Computed values

In5AlN4P2 (P3m1), zinc incorporated on the indium sublattice (site 5 of 5), 5% Zn-doped; r²SCAN; a: 3.624 Å; lattice constant c: 18.36 Å; average distance from the dopant site to its 3 nearest neighbors: 2.105 Å; volume change per atom: -1.456 %
Nb3V3Mo6Si4 (P1); TASK; theoretical band gap: 0.00 eV
SrSn2Se3 (C2/m), Al substituting for Sn, 1 in 10; HSE06; theoretical widest band gap in the vicinity of the Fermi level: 1.189 eV; theoretical gap between the highest occupied and lowest unoccupied levels: 0.000 eV
Fe8CoNi (P3m1), aluminum incorporated on the iron sublattice (site 5 of 8), 12.5% Al-doped; PBEsol (remark: doubtful); near-Fermi-level density of states (DOS, window half-width ≈ 0.4 eV): 1.212 states/eV per atom; spin polarization P close to the Fermi level: -2.69 %; total magnetic moment per cell: 3.178 μB; maximum atom-resolved spin moment: 1.465 μB
YPd5Sn (P4/mmm), neutral palladium-on-tin antisite defect, relative to the pure elements, supercell of 28 atoms; HSE06 (remark: doubtful: it includes the strain energy of another functional's geometry); formation energy E_f: 3.20 eV
Mn2AsSb (P-6m2), (11-20) surface, 7.5 Å film; HSE06; total magnetic moment per atom: 2.00 Bohr magnetons per atom
YClBr2 (C2/m); r2SCAN+D3(BJ); a: 7.122 Å; b: 11.94 Å; lattice constant c: 6.733 Å; density: 3.506 g/cc; mean NN distance: 2.718 Å; β (conventional cell): 110.0 deg
B2PSb (11-20) surface (R3m), slab thickness = 6.9 Å; HSE06; theoretical min. direct gap: 1.367 eV
Co3PtAl4 (R3); PBEsol+SOC; near-Fermi-level density of states (DOS, window half-width ≈ 0.4 eV): 0.807 states/eV per atom; maximum atom-resolved spin moment: 0.295 μB; maximum absolute site-resolved orbital moment m_orb: 0.014 μB
V2Fe3Al (101) surface (P4/mmm), slab thickness = 10.8 Å; PBEsol+DMFT; maximum long-time d-shell magnetic moment in the paramagnetic phase: 1.320 μB; highest instantaneous on-site magnetic moment of the d electrons: 2.118 μB; quasiparticle mass enhancement: 2.015
InAl3SbAs3 (P1); r2SCANh; theoretical band gap: 1.70 eV
Sn6GeSi5 (Pm), aluminum incorporated on the silicon sublattice (site 3 of 5), on 1 of 10 sublattice sites; r²SCAN; near-Fermi-level density of states (DOS, window half-width ≈ 0.4 eV): 0.160 states/eV per atom
TaMoN (11-20) surface (R3m), slab thickness = 5.9 Å; r²SCAN; near-Fermi-level density of states (DOS, window half-width ≈ 0.2 eV): 0.568 states/eV per atom
YAgSeTe (Cmm2), neutral silver-site vacancy, relative to the pure elements, supercell of 32 atoms; N12 (remark: doubtful: it includes the strain energy of another functional's geometry); formation energy E_f: 0.71 eV
Dion–Jacobson layered perovskite CsBiNb2O7, neutral niobium-site vacancy, 44-site supercell; HSE06 (remark: doubtful: the cell isn't fully relaxed); total magnetic moment per cell: 3 μB; maximum atom-resolved spin moment: 0.670 μB
ScTi3 (P6_3/mmc), lutetium incorporated on the scandium sublattice, on 1 of 6 sublattice sites; PBEsol; near-Fermi-level density of states (DOS, window half-width ≈ 0.4 eV): 1.256 states/eV per atom